Simulation summary

Formula  Symmetry  Case  Theory  Remark  Calculated band gap E_g [eV]  experimental value
HfSe2S  P21/m  -  r²SCAN  -  0.74  -
Bi2In5  C2/m  -  r²SCAN  -  0.00  -
InCu2BSe4  I-4  -  an optimally tuned hybrid with spin-orbit coupling  -  1.95  -
CsAuI2Br  I4/mmm  -  HSE  -  0.76  -
Ba2O(SO4)  P21/c  -  HSE  -  4.97  -
ordered HgGe0.5Si0.5P2  I-4  -  HSE  -  1.42  -
Ba4Nb2O9  P321  -  r²SCAN  -  4.14  -
zircon-type scandium arsenate  I41/amd  -  HSE  -  5.99  -
Zn2Si2SbAs3  C2  -  HSE  -  1.38  -
AlLaTeO6  P312  -  HSE  -  5.47  -
Nb2MoGaC2  P63/mmc  -  r²SCAN  -  0.00  -
dimorphite (tetraarsenic trisulfide)  -  -  evGW0  -  3.52  -
Pt5CoFe2  Pbam  -  r²SCAN  -  0.00  -
Ti4Zr12MgBa15O48  Cm  -  r2SCANh  -  4.06  -
AlNd3Se6  Cmc21  -  HSE  4f levels left out  2.46  -
ScLiGeO4  Pnma  -  DD-r2SCANH with spin-orbit coupling  -  7.41  -
yttrium hafnate pyrochlore  -  start: r²SCAN  GW (G0W0 from r2SCAN)  -  5.40  -
GaMg2CuS4  I-42m  -  DD-r2SCANH with spin-orbit coupling  -  3.50  -
Ni7BeC32O32  R3  -  GW (G0W0 from r2SCAN)  -  3.81  -
Ga7YSe20  Cm  -  G0W0 with spin-orbit coupling  -  1.74  -
thortveitite-type indium disilicate  -  -  r2SCANh  -  4.59  -
wurtzite-derived beryllium silicon nitride  -  -  HSE  -  6.51  -
2H-MoSe2  P63/mmc  -  r2SCAN+rVV10  -  0.98  band gap = 1.1 eV (2H, indirect, bulk)
ZrRh7  Fm-3m  -  r²SCAN  -  0.00  -